DFT results

Task: estimate the HSE06 hybrid DFT result for Si on Ga's site next to a vacancy of Zn in InGaZnO4 [P2/m] (Ga and Zn ordered in rows, charge 0, spin 1/2, about C1 symmetry, nucleus: In with 6 O at 2.10 to 2.28 Å, 4.59 Å from the atom with the most spin) (remark: this charge is never the stable one; the isotropic part lacks core polarization).
Answer: principal ¹¹⁵In hyperfine coupling constant of smallest magnitude -12.9 MHz, ¹¹⁵In A-tensor principal component (middle in magnitude) -14.1 MHz and largest-magnitude principal value of the ¹¹⁵In hyperfine tensor -14.3 MHz

Task: estimate the HSE06 hybrid DFT result for a Ga-on-In substitution (GaIn) in c-indium oxide (charge +1, spin 1/2, on the In site with 6 O at a mean 2.18 Å, about C1 symmetry, nucleus: In with 6 O at 2.11 to 2.26 Å, 4.81 Å from the atom with the most spin) (remark: the isotropic part lacks core polarization).
Answer: principal ¹¹⁵In hyperfine coupling constant of smallest magnitude -38.3 MHz, ¹¹⁵In A-tensor principal component (middle in magnitude) -42.4 MHz and largest-magnitude principal value of the ¹¹⁵In hyperfine tensor -43.1 MHz